Task: estimate the r²SCAN result for Y$_{3}$CuSiSe$_{7}$ (space group P6$_{3}$, hexagonal).
Answer: √⟨u_c²⟩ of Y at 298 K 0.106 Å, √⟨u_⊥c²⟩ of Y at 298 K 0.094 Å, √⟨u_c²⟩ of Cu at 298 K 0.162 Å, √⟨u_⊥c²⟩ of Cu at 298 K 0.098 Å, √⟨u_c²⟩ of Si at 298 K 0.079 Å and √⟨u_⊥c²⟩ of Si at 298 K 0.090 Å

Task: estimate the r2SCAN+rVV10 result for Ba$_{2}$YAg$_{5}$Se$_{6}$ (space group C2/m, monoclinic).
Answer: rms displacement of Ag along the a axis at 298 K 0.171 Å, RMS atomic displacement (Ag, b axis, 298 K) 0.161 Å, √⟨u_c²⟩ of Ag at 298 K 0.138 Å, rms displacement of Ba along the a axis at 298 K 0.115 Å, RMS atomic displacement (Ba, b axis, 298 K) 0.099 Å and √⟨u_c²⟩ of Ba at 298 K 0.117 Å